Relaxed structures from a DFT study of these cases:
- interstitial S in TiAlN2 (I41/amd)
- a neutral Al vacancy in TiAlN2 (I41/amd); reconstructed, with one Ti atom moved from its own site to a site of Al
- S trapped at a vacancy of Al in TiAlN2 (I41/amd)
- a neutral N vacancy in TiAlN2 (I41/amd)
- S trapped at a vacancy of N in TiAlN2 (I41/amd)
- a neutral Ti vacancy in TiAlN2 (I41/amd); reconstructed, with one Al atom moved from its own site to a site of Ti
- S trapped at a vacancy of Ti in TiAlN2 (I41/amd)
- S migration by the interstitial mechanism in TiAlN2 (I41/amd); at rest S takes a site of N and pushes that atom out

They can include metastable forms, forms that only their symmetry keeps from distorting, and reference structures, such as a clean host or a free molecule. Many lattices were held, and may come from another functional. Learned potentials proposed many of the starting structures, and made any amorphous part.

A supercell (32 Al, 64 N, 1 S and 32 Ti atoms), relaxed in r2SCAN:
129
Lattice="-8.3154 -8.3154 0 8.3154 -8.3154 0 0 8.3154 8.3222" pbc="T T T"
Al -6.216 -10.383 0.004
Al 6.217 -10.383 0.004
Ti -4.151 -8.315 0
Ti 0 -8.338 0.04
Ti 4.152 -8.315 0
Al -2.091 -6.239 0.019
Al 2.092 -6.239 0.018
Ti 0 -4.127 0.022
N -2.094 -12.475 0.088
N 2.094 -12.476 0.089
N -6.225 -8.327 0.086
N -2.076 -8.314 0.108
N 2.077 -8.314 0.108
N 6.226 -8.327 0.086
N -2.077 -4.154 0.118
N 2.078 -4.154 0.118
Ti -8.312 -6.475 1.842
N -6.213 -6.276 1.942
N 6.215 -6.275 1.942
N -2.087 -10.381 1.974
N 2.088 -10.381 1.974
Ti 0.001 -10.247 2.037
N -2.088 -6.243 1.984
N 2.089 -6.243 1.984
N -2.083 -2.086 1.976
N 2.084 -2.087 1.976
Al -6.203 -8.34 2.076
Al -2.109 -8.309 2.086
Al 2.11 -8.31 2.086
Al 6.204 -8.339 2.076
Ti -4.141 -6.258 2.065
Ti 4.141 -6.258 2.065
Ti 0.001 -6.248 2.107
Al -6.048 -4.163 2.077
Al -2.085 -4.16 2.087
Al 2.086 -4.159 2.087
Al 6.049 -4.165 2.076
Ti -4.151 -2.064 2.09
Ti 0 -2.104 2.062
Ti 4.153 -2.065 2.09
N 0.001 -0.124 2.099
S 0 -12.543 2.222
N -4.153 -8.321 2.18
N 0.001 -8.274 2.208
N 4.154 -8.321 2.18
N -4.125 -4.163 2.182
N 0.001 -4.171 2.196
N 4.126 -4.163 2.182
N -0.001 1.578 3.784
N -2.093 -8.309 4.059
N 2.095 -8.309 4.059
N -2.092 -4.167 4.058
N 2.093 -4.167 4.058
N -6.173 -4.125 4.077
N 6.174 -4.125 4.077
Al 0 -0.204 4.149
N -2.116 -0.043 4.056
N 2.116 -0.043 4.056
Al 0.001 -8.315 4.174
Ti -2.077 -6.24 4.16
Ti 2.077 -6.24 4.16
Al -4.158 -4.178 4.179
Al 0 -4.158 4.16
Al 4.159 -4.178 4.179
Ti -6.196 -2.067 4.166
Ti -2.118 -2.097 4.16
Ti 2.119 -2.097 4.16
Ti 6.197 -2.068 4.166
Al -4.133 0.017 4.164
Al 4.135 0.017 4.164
Ti -1.987 2.089 4.193
Ti 1.989 2.088 4.193
N 0.001 -10.337 4.28
N -4.202 -6.245 4.253
N 0 -6.234 4.269
N 4.204 -6.245 4.253
N -4.153 -2.078 4.269
N 0.001 -2.121 4.265
N 4.154 -2.078 4.269
Al 0.001 4.382 4.422
N 0.001 2.568 4.72
N 0.001 -8.312 6.127
N -4.156 -4.156 6.146
N 0 -4.159 6.102
N 4.157 -4.157 6.146
N -4.146 0.001 6.142
N 0.001 0.006 6.139
N 4.147 0.001 6.143
Al 0 -6.257 6.205
Ti -2.085 -4.162 6.24
Ti 2.086 -4.162 6.241
Al -4.15 -2.07 6.247
Al 0 -2.079 6.243
Al 4.151 -2.071 6.247
Ti -6.211 0.006 6.232
Ti -2.08 0.004 6.23
Ti 2.081 0.004 6.23
Ti 6.212 0.006 6.232
Al -4.137 2.076 6.236
Al 4.138 2.076 6.236
Al 0 -10.319 6.292
N -2.107 -6.239 6.328
N 2.108 -6.239 6.327
N -2.077 -2.077 6.342
N 2.078 -2.077 6.342
Ti -2.093 4.176 6.275
Ti 2.094 4.176 6.275
N 0 4.344 6.295
N -6.211 -2.058 6.353
N 6.212 -2.058 6.353
Al 0 2.006 6.442
N -2.092 2.085 6.38
N 2.094 2.085 6.38
N 0 -6.243 8.108
Ti 0.001 -4.169 8.192
N -4.15 -2.081 8.221
N 0.001 -2.083 8.199
N 4.151 -2.081 8.221
N -4.155 2.079 8.218
N 4.156 2.08 8.219
Ti 0 -8.327 8.292
Ti -4.169 -4.158 8.304
Ti 4.17 -4.158 8.304
Al -2.087 -2.084 8.32
Al 2.088 -2.084 8.32
Al -6.2 2.075 8.291
N 0.001 2.091 8.292
Al 6.201 2.075 8.291
N 0.001 6.243 8.253

A supercell (32 Al, 64 N, 1 S and 32 Ti atoms), relaxed in r2SCAN:
129
Lattice="-8.3154 -8.3154 0 8.3154 -8.3154 0 0 8.3154 8.3222" pbc="T T T"
Al -6.23 -10.394 -0.001
Al -2.11 -10.402 0
Al 2.111 -10.403 0
Al 6.231 -10.393 0
Ti -4.169 -8.317 0.014
Ti 4.17 -8.317 0.014
Al -2.098 -6.244 0.027
Al 2.099 -6.243 0.027
Ti 0.001 0.008 0.015
N -2.077 -12.467 0.083
N 2.078 -12.467 0.082
Ti 0.001 -8.382 0.09
N -6.241 -8.315 0.102
N -2.083 -8.326 0.121
N 2.084 -8.327 0.121
N 6.242 -8.315 0.102
N -2.082 -4.161 0.127
N 2.083 -4.161 0.127
Ti 0 -4.142 0.144
Ti 0.001 -14.528 1.887
N 0.001 -12.399 2.026
N -2.086 -10.38 1.971
N 2.088 -10.381 1.971
Ti 0.001 -10.326 2.008
N -6.231 -6.226 1.951
N -2.093 -6.243 1.99
N 2.094 -6.243 1.989
N 6.233 -6.226 1.951
N -2.072 -2.07 1.976
N 2.073 -2.071 1.976
Al -2.111 -12.464 2.054
Al 2.113 -12.463 2.053
Al -2.106 -8.314 2.091
Al 2.107 -8.314 2.091
Ti -4.156 -6.246 2.064
Ti 0.001 -6.248 2.114
Ti 4.157 -6.246 2.064
Al -2.104 -4.156 2.09
Al 2.105 -4.156 2.09
Ti -4.144 -2.066 2.084
Ti 0.001 -2.066 2.063
Ti 4.145 -2.066 2.084
Al -2.064 0.016 2.09
Al 2.066 0.016 2.09
N -4.168 -8.312 2.183
N 0.001 -8.294 2.215
N 4.169 -8.312 2.183
N -4.15 -4.155 2.165
N 0.001 -4.154 2.217
N 4.151 -4.155 2.165
N 0.001 0.026 2.195
N 0 2.591 3.767
Al 0 -12.231 3.91
N -6.175 -4.11 4.034
N 6.177 -4.11 4.034
N -2.095 -8.309 4.061
N 2.096 -8.309 4.061
Al -4.159 -4.175 4.134
N -2.085 -4.16 4.051
N 2.086 -4.161 4.051
Al 4.16 -4.175 4.134
N -2.099 -0.024 4.071
N 2.1 -0.024 4.071
N 0.001 -10.338 4.245
Al -4.183 -8.294 4.154
Al 0.001 -8.307 4.157
Al 4.184 -8.293 4.154
Ti -2.075 -6.235 4.161
Ti 2.076 -6.235 4.161
Al 0 -4.147 4.162
Ti -6.183 -2.066 4.158
Ti -2.109 -2.087 4.16
Ti 2.11 -2.087 4.159
Ti 6.184 -2.066 4.158
Al 0.001 -0.174 4.182
Ti -1.993 2.088 4.202
Ti 1.994 2.089 4.203
N -4.197 -6.233 4.252
N 0 -6.238 4.275
N 4.198 -6.233 4.252
N -4.148 -2.072 4.263
N 0.001 -2.108 4.269
N 4.149 -2.072 4.263
N 0.001 1.604 4.693
N 0.001 -8.292 6.13
N -4.105 -4.16 6.122
N 0.001 -4.158 6.122
N 4.105 -4.16 6.122
N -4.159 -0.007 6.139
N 4.161 -0.007 6.139
S 0 4.087 6.122
Al 0.001 -6.238 6.219
Ti -2.092 -4.163 6.23
Ti 2.093 -4.163 6.229
Al -4.147 -2.057 6.243
Al 4.148 -2.056 6.243
Ti -6.212 0.01 6.237
Ti 6.213 0.01 6.236
Al -4.16 2.043 6.238
Al 4.162 2.043 6.238
Al 0.001 -10.226 6.251
N -2.098 -6.241 6.332
N 2.099 -6.241 6.332
Ti -6.063 -4.173 6.258
Ti 6.064 -4.173 6.26
N -6.22 -2.073 6.343
N -2.097 -2.092 6.348
Al 0.001 -2.106 6.258
N 2.099 -2.092 6.347
N 6.222 -2.073 6.343
N 0.001 -0.145 6.266
Ti -2.106 -0.029 6.256
Ti 2.107 -0.029 6.256
N -2.131 2.044 6.39
N 2.132 2.044 6.389
Al 0 1.813 6.483
N 0.001 -6.23 8.143
N -4.163 -2.082 8.219
N 0.001 -2.103 8.219
N 4.164 -2.082 8.219
N -4.173 2.076 8.225
N 4.174 2.076 8.225
N 0 6.241 8.224
Al -2.104 -6.233 8.296
Al 2.105 -6.233 8.296
Ti -4.156 -4.161 8.31
Ti 4.159 -4.161 8.31
Ti 0 -4.136 8.282
N 0.001 2.059 8.319

A supercell (31 Al, 64 N, 1 S and 32 Ti atoms), relaxed in r2SCAN:
128
Lattice="-8.3154 -8.3154 0 8.3154 -8.3154 0 0 8.3154 8.3222" pbc="T T T"
Ti 0.014 -12.461 0.02
Ti -4.16 -12.449 0.002
Al 2.129 -10.39 0.039
Ti -4.16 -8.335 0.01
Ti 0.009 -8.327 0.004
Ti 8.271 -8.349 0.004
Al -6.231 -6.226 0.004
Ti -0.025 -4.144 0.009
N -2.076 -12.464 0.098
N 2.084 -12.47 0.101
N -6.24 -8.318 0.101
N -2.078 -8.322 0.098
N 2.077 -8.315 0.084
N 6.245 -8.182 0.088
N -2.078 -4.28 0.071
N 2.088 -4.161 0.084
N -2.08 -10.393 1.974
N 2.012 -10.383 2.021
N -6.24 -6.273 1.982
N -2.072 -6.299 1.996
N 2.067 -6.203 1.981
N 6.238 -6.164 1.997
N 2.096 -2.078 1.982
Ti -4.146 -10.39 2.066
Ti -0.018 -10.407 2.053
Al 2.11 -8.397 2.079
Al -2.065 -8.316 2.083
Al 6.277 -8.07 2.095
Ti -4.206 -6.296 2.1
Ti -8.26 -6.182 2.083
Ti 0.046 -6.248 2.079
Ti 4.108 -6.19 2.096
Al -2.16 -4.37 2.085
N -4.145 -4.282 2.146
Al 2.078 -4.17 2.076
Al 6.236 -4.154 2.084
Al -6.099 -4.026 2.075
N -1.828 -2.58 2.071
Ti 0.057 -2.116 2.056
S -3.205 -1.622 2.081
Al 2.066 -0.011 2.075
N -0.005 -12.467 2.182
N -4.159 -8.333 2.189
N 0.004 -8.32 2.179
N 4.018 -8.12 2.189
N 0.088 -4.212 2.179
N 4.151 -4.139 2.186
N -0.038 0 2.18
N -2.076 -8.323 4.066
N 2.067 -8.312 4.085
Ti -6.231 -6.231 4.146
N -6.216 -4.152 4.054
N -2.087 -4.207 4.111
N 2.084 -4.157 4.073
N 6.235 -4.15 4.064
Al -4.149 -4.105 4.119
Ti -2.111 -2.067 4.143
N 2.067 -0.003 4.056
N -2.07 0.059 4.102
Al 0.019 -12.455 4.155
N 0.021 -10.396 4.246
Al 0.01 -8.33 4.162
Al 4.135 -8.321 4.158
Ti -2.085 -6.264 4.19
Ti 2.074 -6.234 4.163
Al -0.013 -4.165 4.152
Al 4.153 -4.162 4.164
Ti -6.175 -2.072 4.174
Ti 2.082 -2.084 4.169
N 4.15 -2.08 4.249
Ti 6.228 -2.079 4.164
Al -0.007 -0.002 4.158
Al 4.154 -0.002 4.163
Ti -2.079 2.106 4.197
N -4.157 -6.258 4.265
N -0.004 -6.249 4.27
N 4.155 -6.217 4.273
N -0.007 -2.082 4.255
N 0.003 2.097 4.263
N -4.198 -2.078 4.422
N -0.001 -4.163 6.142
N 4.154 -4.169 6.137
N 0.001 0.007 6.138
N 4.154 0.001 6.138
N 0.009 4.161 6.142
N 0.003 -8.322 6.152
Ti -6.22 -4.159 6.232
N -4.161 -4.187 6.152
Ti 2.067 -4.152 6.236
Ti -2.088 -4.143 6.242
Al -8.288 -2.085 6.231
Al 0.003 -2.084 6.237
Al 4.122 -2.088 6.176
Ti -6.232 0.002 6.248
N -4.163 0.033 6.158
Ti -2.078 -0.011 6.237
Ti 2.068 -0.007 6.238
Al 0.011 2.085 6.246
Al 4.151 2.084 6.245
N -2.075 -6.231 6.331
Al 0.002 -6.235 6.254
N 2.072 -6.234 6.345
N -6.248 -2.078 6.347
Al -4.163 -2.076 6.291
N -2.07 -2.08 6.342
N 2.033 -2.08 6.312
N 6.261 -2.083 6.254
Ti 6.236 -0.026 6.277
Al -4.165 2.079 6.254
N -2.073 2.077 6.332
N 2.078 2.076 6.335
Ti -2.077 4.18 6.264
N 4.059 -2.1 8.042
N 0.012 -6.224 8.231
N -4.156 -2.08 8.223
N 0 -2.077 8.219
N -4.169 2.077 8.237
N 0.013 2.063 8.224
N 4.149 2.078 8.233
N 0.074 6.229 8.215
Al -2.085 -6.199 8.31
Ti 4.195 -4.092 8.301
Al -2.066 -2.077 8.321
Ti 6.205 -2.075 8.318
Ti 4.192 -0.062 8.286
Al -2.086 2.049 8.31
Al 2.09 2.068 8.32
Al 2.077 6.233 8.317

A supercell (31 Al, 64 N, 1 S and 32 Ti atoms), relaxed in r2SCAN:
128
Lattice="-8.3154 -8.3154 0 8.3154 -8.3154 0 0 8.3154 8.3222" pbc="T T T"
Al -2.091 -14.491 0
Ti 0.005 -12.473 0.005
Al -2.09 -10.394 0.002
Ti -4.17 -8.308 0.001
Ti 0.006 -8.315 0.005
Ti 4.208 -8.341 0.006
Al -2.091 -6.296 0
Ti 4.145 -4.164 0.001
Ti -4.108 -4.132 0.006
N -2.084 -12.474 0.104
N 2.075 -12.49 0.096
N -6.231 -8.306 0.094
N -2.084 -8.314 0.104
N 2.075 -8.298 0.096
N 6.176 -8.065 0.103
N -2.141 -4.408 0.103
N 2.083 -4.166 0.094
S -1.186 -2.078 0.333
N -2.078 -10.394 1.951
N 2.083 -10.394 1.994
Ti 4.193 -10.394 1.984
N -2.083 -6.274 2.014
N -6.241 -6.241 1.986
N 2.074 -6.231 1.986
N 6.232 -6.198 2.014
N 2.068 -2.079 1.988
Ti -0.001 -14.546 2.077
Al 2.088 -12.469 2.07
Ti -0.013 -10.394 2.05
Al -2.083 -8.303 2.08
Al 2.088 -8.318 2.07
Al 6.215 -8.303 2.076
Ti -4.165 -6.25 2.083
Ti -0.001 -6.242 2.077
Ti 4.15 -6.223 2.084
Al -2.102 -4.169 2.076
Al 2.07 -4.157 2.074
Al 6.232 -4.169 2.079
Ti 4.162 -2.079 2.092
Al 2.07 0 2.074
N 0.002 -12.476 2.175
N -4.166 -8.316 2.184
N 0.002 -8.311 2.175
N 4.154 -8.309 2.177
N -4.161 -4.164 2.177
N -0.001 -4.167 2.207
N 4.149 -4.156 2.184
N -2.173 -2.079 2.247
Ti 0.028 -2.078 2.192
N -0.003 0.009 2.207
Ti -2.108 -10.394 4.081
N -2.082 -8.318 4.064
Al -0.007 -8.297 4.146
N 2.083 -8.313 4.05
N -6.232 -4.16 4.051
N -2.082 -4.172 4.075
N 2.087 -4.157 4.067
N 6.234 -4.155 4.063
Al 8.309 -4.176 4.146
N -2.082 0.015 4.075
N 2.087 0 4.068
N 0.015 -10.394 4.188
Ti -6.232 -6.238 4.162
Ti -2.085 -6.23 4.16
Ti 2.083 -6.234 4.162
Al -4.155 -4.152 4.154
Al 0.001 -4.179 4.174
Al 4.165 -4.161 4.172
Ti -6.222 -2.079 4.171
Ti -2.08 -2.079 4.247
Ti 2.126 -2.079 4.197
Al -4.155 -0.005 4.154
Al 0.001 0.022 4.174
Al 4.166 0.004 4.172
Ti -2.085 2.073 4.16
N -4.158 -6.24 4.264
N 0 -6.234 4.26
N 4.157 -6.232 4.264
N -4.156 -2.079 4.252
N -0.006 -2.079 4.286
N 4.16 -2.078 4.267
N 0 2.077 4.26
Al -0.047 -10.394 6.074
N 0.003 -8.303 6.117
N -4.156 -4.167 6.138
N 0.003 -4.161 6.145
N -4.155 0.01 6.138
N 0.003 0.004 6.145
N 0.003 4.147 6.117
Ti 2.082 -8.322 6.221
Al -0.004 -6.245 6.247
Ti -6.233 -4.15 6.22
Ti 2.081 -4.153 6.241
N 4.165 -4.154 6.151
Ti -2.079 -4.149 6.237
Al -4.154 -2.078 6.237
N 6.257 -2.078 6.158
Ti -2.079 -0.008 6.237
Ti 2.081 -0.005 6.242
N 4.165 -0.003 6.152
Al -0.004 2.088 6.247
Al 4.161 2.079 6.25
N -2.08 -6.23 6.321
N 2.077 -6.236 6.331
N -6.141 -2.079 6.274
Al 0.017 -2.079 6.255
N 2.061 -2.079 6.333
Al 4.239 -2.078 6.292
Ti 6.242 -0.025 6.306
Al -4.154 2.08 6.25
N -2.08 2.073 6.321
N 2.077 2.079 6.331
Ti -2.074 4.183 6.306
N -2.084 -2.078 6.377
N 0.312 6.238 7.878
N 0.01 -6.24 8.226
N -4.153 -2.078 8.22
N 0.009 -2.078 8.216
N 4.046 -2.079 8.235
N -4.196 2.057 8.225
N 0.01 2.083 8.226
N 4.12 2.102 8.225
Al -6.153 -2.079 8.299
Al 2.077 -2.079 8.314
Ti 8.259 -0.032 8.317
Al -6.239 2.07 8.317
Al 2.076 2.088 8.317
Ti -0.057 4.19 8.318

A supercell (31 Al, 64 N, 1 S and 32 Ti atoms), relaxed in r2SCAN:
128
Lattice="-8.3154 -8.3154 0 8.3154 -8.3154 0 0 8.3154 8.3222" pbc="T T T"
Ti -0.011 -12.491 0.013
Al 1.926 -10.394 0
Ti 4.205 -8.366 0.016
Ti -0.011 -8.296 0.013
Ti 8.295 -8.326 0.003
Al 2.086 -6.25 0.006
Al -6.229 -6.222 0.006
Al -2.083 -6.244 0.007
Al 6.233 -6.228 0.007
Ti -4.111 -4.106 0.016
Ti -0.021 -4.146 0.003
N -2.083 -12.475 0.102
N 2.064 -12.49 0.099
N -6.226 -8.308 0.091
N -2.083 -8.312 0.102
N 2.064 -8.297 0.099
N 6.26 -8.22 0.119
N -2.056 -4.252 0.119
N 2.089 -4.164 0.091
S 4.496 -10.394 1.207
N -2.094 -10.394 1.966
N 1.969 -10.394 2.006
N -6.241 -6.259 1.986
N -2.069 -6.266 2
N 2.074 -6.213 1.986
N 6.246 -6.206 2
Ti 0.017 -2.078 2.038
N 2.085 -2.078 1.98
Ti 0.011 -14.535 2.078
Ti -4.145 -10.394 2.075
Ti -0.049 -10.394 2.079
Al 2.161 -8.389 2.078
Al -6.244 -8.31 2.073
Al -2.079 -8.307 2.084
Al 6.207 -8.3 2.117
Ti -4.167 -6.276 2.089
Ti 0.011 -6.252 2.078
Ti 4.149 -6.196 2.089
Al -2.109 -4.172 2.117
Al 2.071 -4.162 2.073
Al 6.237 -4.165 2.084
Al -6.155 -4.083 2.078
N -0.015 -12.474 2.181
N -4.16 -8.336 2.184
N -0.015 -8.314 2.181
N 4.168 -8.127 2.225
N -4.147 -4.345 2.225
N 0.007 -4.167 2.178
N 4.155 -4.136 2.184
N -1.927 -2.078 2.181
N 0.007 0.011 2.178
N -2.08 -8.318 4.064
N 2.083 -8.317 4.058
N -6.232 -4.155 4.058
N -2.075 -4.172 4.083
N 2.071 -4.155 4.059
N 6.236 -4.154 4.064
Al -4.152 -4.104 4.128
Ti -6.197 -2.078 4.134
Ti 2.072 -2.078 4.15
Al -4.152 -0.052 4.128
N -2.075 0.015 4.083
N 2.071 -0.002 4.059
Al 0.008 -12.471 4.152
N 0.024 -10.394 4.241
Al -4.16 -8.308 4.161
Al 0.008 -8.317 4.152
Ti -6.229 -6.234 4.16
Ti -2.088 -6.249 4.173
Ti 2.087 -6.238 4.16
Ti 6.228 -6.223 4.173
Al -0.009 -4.16 4.153
Al 4.155 -4.164 4.161
Ti -2.106 -2.078 4.197
N -0.01 -2.078 4.248
N 4.141 -2.078 4.236
Ti 6.226 -2.078 4.152
Al -0.009 0.004 4.153
N -4.158 -6.269 4.272
N 0 -6.244 4.261
N 4.157 -6.203 4.272
N -4.155 -2.078 4.327
N 0 2.087 4.261
N 0.01 -8.322 6.137
N -4.16 -4.179 6.14
N -0.007 -4.17 6.139
N 4.145 -4.149 6.14
Al 4.114 -2.078 6.145
N -4.16 0.023 6.14
N -0.007 0.014 6.139
N 4.145 -0.008 6.14
N 0.01 4.166 6.137
Ti 2.093 -8.306 6.233
Al -0.004 -6.242 6.243
Al 4.159 -6.226 6.246
Ti -6.223 -4.166 6.233
Ti -2.086 -4.152 6.244
Ti 2.058 -4.159 6.228
Al -8.263 -2.078 6.207
Al -0.014 -2.078 6.224
N 6.245 -2.078 6.232
Ti -2.085 -0.005 6.244
Ti 2.058 0.002 6.229
Al -0.004 2.085 6.243
Al 4.159 2.069 6.246
N -2.076 -6.243 6.338
N 2.076 -6.234 6.34
N -6.229 -2.078 6.326
Al -4.168 -2.078 6.251
N 1.99 -2.078 6.268
Ti 6.239 -0.024 6.265
N -2.076 2.087 6.338
N 2.076 2.078 6.34
Ti -2.077 4.183 6.265
N -2.074 -2.078 6.355
N 3.773 -2.078 7.984
N 0.009 -6.232 8.223
N -4.162 -2.078 8.211
N -0.029 -2.078 8.215
N -4.158 2.091 8.232
N 0.009 2.076 8.223
N 4.157 2.067 8.232
Ti -1.991 6.237 8.247
N 0.093 6.237 8.208
Ti -4.156 -4.136 8.316
Al -6.221 -2.079 8.316
Al -2.076 -2.078 8.32
Ti -4.156 -0.02 8.316

A supercell (32 Al, 63 N, 1 S and 32 Ti atoms), relaxed in r2SCAN:
128
Lattice="-8.3154 -8.3154 0 8.3154 -8.3154 0 0 8.3154 8.3222" pbc="T T T"
Al -2.08 -14.546 0.003
Ti 0.007 -12.473 0.001
Al -6.221 -10.361 0.002
Al -2.08 -10.399 0.003
Al 2.062 -10.361 0.002
Ti -8.295 -8.303 0.002
Ti -4.179 -8.327 0.003
Ti 0.02 -8.327 0.002
Ti 4.137 -8.303 0.003
Al -6.253 -6.268 0.002
Al 2.094 -6.268 0.002
Ti 4.149 -4.157 0
N -2.08 -12.473 0.104
N 2.014 -12.472 0.125
N -2.079 -8.35 0.104
N -6.237 -8.315 0.111
N 2.078 -8.315 0.111
N 6.236 -8.28 0.105
S -2.08 -4.16 0.084
N 2.14 -4.157 0.125
N -2.08 -10.39 1.975
N 2.076 -10.392 1.981
N -2.079 -6.264 1.986
N -6.24 -6.238 1.981
N 2.081 -6.238 1.981
N 6.236 -6.24 1.975
N -2.079 -2.051 1.985
N 2.081 -2.076 1.981
Al -2.08 -12.472 2.073
Ti 0.001 -10.392 2.082
Al -2.08 -8.334 2.097
Al 2.078 -8.315 2.091
Al 6.236 -8.297 2.096
Ti -4.16 -6.236 2.084
Ti 0.002 -6.237 2.084
Ti 4.156 -6.237 2.082
Al -6.251 -4.157 2.1
Al 2.092 -4.157 2.1
Ti -4.16 -2.077 2.084
Ti 0.003 -2.077 2.084
Ti 4.155 -2.077 2.082
Al 2.079 0.001 2.091
Ti 0.001 2.078 2.082
N -0.003 -12.473 2.187
N -4.161 -8.315 2.186
N 0.002 -8.316 2.186
N 4.155 -8.314 2.186
N -4.162 -4.157 2.198
N 0.003 -4.157 2.198
N 4.159 -4.157 2.188
N 0.002 0.001 2.186
Al -2.079 -4.156 2.273
N 6.236 -4.157 4.014
N -2.079 -8.318 4.061
N 2.078 -8.315 4.06
N -6.236 -4.157 4.064
N -2.08 -4.157 4.123
N 2.077 -4.157 4.064
N -2.079 0.004 4.06
N 2.078 0.001 4.06
Ti 2.079 -10.385 4.165
Al 0.003 -8.317 4.162
Al 4.153 -8.312 4.162
Ti -2.079 -6.252 4.179
Ti 2.078 -6.244 4.165
Ti 6.236 -6.234 4.162
Al -8.284 -4.157 4.151
Al -4.19 -4.157 4.179
Al 0.031 -4.157 4.179
Al 4.125 -4.157 4.151
Ti -2.08 -2.062 4.18
Ti 2.078 -2.07 4.165
Ti 6.236 -2.081 4.163
Al 0.003 0.003 4.162
Al 4.154 -0.002 4.162
Ti 2.079 2.071 4.165
N 0.002 -10.389 4.263
N -4.159 -6.237 4.269
N 0 -6.236 4.269
N 4.154 -6.241 4.263
N -4.159 -2.077 4.268
N 0 -2.078 4.269
N 4.154 -2.073 4.263
N 0.002 2.075 4.263
N -0.002 -8.312 6.136
N -4.147 -4.157 6.144
N -0.013 -4.157 6.144
N 4.153 -4.157 6.113
Ti 6.237 -4.157 6.076
N -4.157 -0.002 6.136
N -0.002 -0.002 6.136
N 4.159 0.003 6.136
N 0.004 4.158 6.114
Al 0.001 -10.39 6.238
Ti -2.079 -8.298 6.219
Ti 2.078 -8.314 6.237
Al 0.003 -6.235 6.243
Ti -2.08 -4.157 6.242
Al -4.162 -2.079 6.243
Al 0.003 -2.079 6.243
Al 4.156 -2.074 6.239
Ti -2.079 -0.016 6.219
Ti 2.078 0.001 6.237
Al -4.158 2.077 6.24
Al 0 2.076 6.239
Al 4.154 2.08 6.244
N 2.072 -6.237 6.347
Ti 2.074 -4.157 6.262
N -6.231 -2.077 6.347
N 2.072 -2.077 6.347
N 6.237 -2.063 6.33
N -2.079 2.064 6.33
N 2.085 2.078 6.347
Ti 2.083 4.158 6.262
N -2.08 -6.234 6.351
N -2.08 -2.081 6.351
N 0.002 -6.237 8.22
N -4.161 -2.077 8.22
N 0.002 -2.077 8.22
N 4.133 -2.065 8.215
N -4.184 2.067 8.215
N 0.024 2.067 8.215
N 4.154 2.078 8.22
N 0.024 6.25 8.215
Ti 3.971 -4.156 8.284
Al 6.237 -1.886 8.312
Al -2.079 1.885 8.312
Ti 0.184 4.159 8.285

A supercell (32 Al, 64 N, 1 S and 31 Ti atoms), relaxed in r2SCAN:
128
Lattice="-8.3154 -8.3154 0 8.3154 -8.3154 0 0 8.3154 8.3222" pbc="T T T"
Al 2.037 -14.581 0.006
Ti -4.168 -12.46 0.001
Al -2.086 -10.411 0.003
Al 2.09 -10.385 0.013
Ti -0.024 -8.315 0.031
Al -2.086 -6.218 0.003
Al 2.09 -6.244 0.013
Al 6.244 -6.25 0.009
Ti -4.168 -4.17 0.001
Al -2.071 -2.064 0.009
Al 2.037 -2.049 0.006
N 2.07 -12.479 0.095
N -2.081 -12.44 0.07
N -6.333 -8.315 0.08
N -2.086 -8.315 0.136
N 2.086 -8.315 0.087
Ti 4.209 -8.315 0.101
N -2.081 -4.19 0.07
N 2.071 -4.151 0.094
S -1.027 0.001 1.645
N -2.085 -10.396 1.976
N 2.077 -10.41 1.985
N -6.234 -6.221 1.992
N -2.085 -6.234 1.976
N 2.077 -6.22 1.985
N 6.186 -5.998 1.99
N -2.13 -2.316 1.99
N 2.081 -2.094 1.992
Al -2.092 -12.418 2.08
Ti 0.004 -10.391 2.072
Al -6.16 -8.315 2.099
Al -2.088 -8.315 2.08
Al 2.079 -8.315 2.086
Ti 4.218 -6.263 2.072
Ti -4.175 -6.229 2.073
Ti 0.005 -6.239 2.072
Al -6.236 -4.162 2.084
Al -2.091 -4.211 2.08
Al 2.079 -4.152 2.084
Ti -4.098 -2.051 2.072
Ti -0.046 -2.06 2.129
Ti 4.141 -2.085 2.073
Ti -0.046 2.061 2.129
N 0.011 -12.48 2.177
N -4.163 -8.315 2.177
N 0.008 -8.315 2.191
N 4.052 -8.315 2.167
N -4.192 -4.177 2.178
N 0.011 -4.15 2.177
N 4.124 -4.137 2.178
N 0.354 0.001 2.594
N -2.082 -8.315 4.022
N 2.058 -8.315 4.065
Ti 6.242 -6.257 4.089
N -6.237 -4.155 4.073
N -2.08 -4.165 4.086
N 2.078 -4.159 4.073
N 6.236 -4.149 4.086
Ti -2.073 -2.057 4.088
Al -4.056 0.001 4.104
Al 0.019 -8.315 4.156
Ti -2.083 -6.242 4.166
Ti 2.087 -6.241 4.165
N 4.168 -6.239 4.25
Al -4.155 -4.158 4.153
Al -0.002 -4.157 4.163
Al 4.16 -4.156 4.153
Al 8.313 -4.157 4.163
Ti -6.229 -2.073 4.165
N -4.147 -2.075 4.25
Ti 2.082 -2.069 4.182
Ti 6.232 -2.072 4.166
N -2.06 0 4.241
N 2.2 0.001 4.151
Al 4.155 0.001 4.161
Ti 2.082 2.07 4.182
N 0.004 -10.395 4.258
N -4.156 -6.224 4.264
N 0.004 -6.235 4.258
N 0 -2.104 4.298
N 4.16 -2.09 4.264
Al -0.085 0.001 4.349
N 0 2.105 4.298
Ti -2.124 -8.315 6.134
N 0.003 -8.315 6.14
N -4.159 -4.154 6.141
N 0 -4.168 6.149
N 4.157 -4.161 6.141
N -4.155 0.001 6.135
N 0 4.169 6.149
Al -0.003 -6.216 6.225
Al 4.169 -6.226 6.234
Ti -6.231 -4.151 6.248
Ti -2.086 -4.169 6.25
Ti 2.084 -4.163 6.248
Ti 6.229 -4.145 6.25
Al -4.146 -2.088 6.234
Ti -6.156 0.001 6.171
N 0.015 0 6.22
Ti 2.09 0.001 6.237
N 4.156 0.001 6.155
Al -0.003 6.217 6.225
N -2.091 -6.223 6.319
N 2.094 -6.24 6.328
N -6.222 -2.075 6.328
N -2.084 -2.078 6.343
Al -0.008 -2.099 6.261
Al 4.158 -2.08 6.253
N 6.225 -2.091 6.319
Ti -2.11 0.001 6.336
N -2.084 2.079 6.343
Al -0.008 2.101 6.261
Al 4.158 2.082 6.253
N 2.083 -2.082 6.355
N 2.083 2.083 6.355
Al 0.035 -8.315 8.054
N 6.158 0.001 8.13
N -0.005 -6.268 8.178
N -4.17 -2.074 8.22
N -0.001 -2.087 8.229
N 4.158 -2.084 8.229
N -4.17 2.075 8.22
N -0.001 2.089 8.229
N 4.158 2.085 8.229
N -0.005 6.269 8.178
Ti 0.001 -4.15 8.316
Ti -4.145 0 8.315
Ti 0.001 4.15 8.316
